{"compound": "Cd3Mg2S4Se", "space_group": "R3m, #160", "method": "MACE-MPA-0 (machine-learned potential)", "remark": "without LO-TO splitting", "highest optical phonon frequency at Γ [cm-1]": 353}
{"compound": "HfTaPdSi2", "space_group": "Cm, #8", "method": "PBEsol", "DOS within ~0.4 eV of E_F [states/eV per atom]": 0.345, "max. Γ phonon freq. (computed cell) [cm-1]": 497.0, "ΔE_mix vs. Immm Hf2PdSi2 and Immm Ta2PdSi2 [meV/atom]": -14.86}
{"compound": "Zr5Ta", "space_group": "P-62m", "method": "PET-OMat-S (machine-learned potential)", "ΔH_f [eV/atom]": 0.10}
{"compound": "Na4GaI3Cl2", "space_group": "Cm, #8", "method": "PBEsol", "average high-frequency dielectric constant": 3.762, "long-wavelength index of refraction (isotropic average)": 1.940}